Simulation summary

Q: What does HSE06 (our DFT code) give for O* on strained Pt(111) (ε = +5%)?
A: The adsorption energy of oxygen at a coverage of 1/4 ML is -1.59 eV, the differential O chemisorption energy (1/4 → 1/2 ML) is -1.19 eV, the adsorption energy E_ads of the O added between 1/2 and 1 ML is -0.345 eV and the work function change at 1/4 ML is 0.28 eV.

Task: estimate the PET-MAD (a learned potential) result for oxygen on +8%-strained Rh_ML/Pd/Ir(111).
Answer: adsorption energy of oxygen at a coverage of 1/4 ML -3.87 eV, differential O chemisorption energy (1/4 → 1/2 ML) -3.14 eV, adsorption energy E_ads of the O added between 1/2 and 1 ML -2.54 eV and vertical vibrational frequency of oxygen at a coverage of 1/4 monolayer 334 1/cm

Task: estimate the the mean of r2SCAN and BEEF-vdW result for oxygen on -2%-strained Ni_ML/Zn/Cu(111).
Answer: adsorption energy of oxygen at a coverage of 1/4 ML -2.29 eV, differential O chemisorption energy (1/4 → 1/2 ML) -1.45 eV, adsorption energy E_ads of the O added between 1/2 and 1 ML 0.185 eV, work function change at 1/4 ML 0.52 eV, vertical vibrational frequency of oxygen at a coverage of 1/4 monolayer 493 1/cm and energy to exchange the top two layers with adsorbed oxygen -0.005 eV atom⁻¹

Q: What does HSE06 (VASP, free layers: 2, layers: 4) give for O* on strained Os(0001) (ε = -1%)?
A: The adsorption energy of oxygen at a coverage of 1/4 ML is -2.60 eV and the work function change at 1/4 ML is 0.04 eV.

Q: What does HSE06 (VASP) give for O_ads on (0001)-oriented Y?
A: The adsorption energy of oxygen at a coverage of 1/4 ML is -6.59 eV, the differential O chemisorption energy (1/4 → 1/2 ML) is -6.52 eV, the adsorption energy E_ads of the O added between 1/2 and 1 ML is -6.42 eV and the work function change at 1/4 ML is 0.01 eV.

Task: estimate the r2SCAN (VASP, free layers: 2, k points: 12, layers: 4) result for O_ads on (110)-oriented Nb.
Answer: adsorption energy of oxygen at a coverage of 1/4 ML -4.99 eV, differential O chemisorption energy (1/4 → 1/2 ML) -4.79 eV, work function change at 1/4 ML -0.17 eV and vertical vibrational frequency of oxygen at a coverage of 1/4 monolayer 477 1/cm

Task: estimate the PET-MAD (a learned potential) result for O/Al/Ag/Al(111) at -0.5% strain.
Answer: adsorption energy of oxygen at a coverage of 1/4 ML -5.33 eV, differential O chemisorption energy (1/4 → 1/2 ML) -5.75 eV, adsorption energy E_ads of the O added between 1/2 and 1 ML -6.37 eV and vertical vibrational frequency of oxygen at a coverage of 1/4 monolayer 409 1/cm

Task: estimate the HSE06 (our DFT code, free layers: 2, k points: 12, layers: 4) result for O_ads on (0001)-oriented Hf.
Answer: adsorption energy of oxygen at a coverage of 1/4 ML -6.23 eV and work function change at 1/4 ML -0.41 eV